[BLYP] NbN [No. 109], (1 1 0) surface, 7.1 Å thick film (remark: doubtful: it includes the strain energy of another functional's geometry): surface energy σ = 2.21 J/m²